First-principles data

We ran mBEEF on zinc replacing platinum in WPt4 [#12] (1 of 24 replaced) (remark: doubtful: it includes the strain energy of another functional's geometry) and found that its substitution energy is -0.61 eV.

We ran DFT (r2SCAN) on phosphorus replacing antimony (site 1 of 3) in Au5Sb3 [#25] (1 of 12 replaced) (remark: doubtful) and found that its average DOS within approximately ±0.4 eV of the Fermi level is 0.318 states/eV per atom.

When the (11-20) surface of Sc2MnRh3 [P-3m1] (8.8 Å film) is calculated with hybrid DFT (HSE06), the calculated VBM–CBM gap is 0.00 eV.

We ran HSEsol on Na4TlI5(010) [#71] (13.2 Å slab) and found that its ionization energy is 6.14 eV.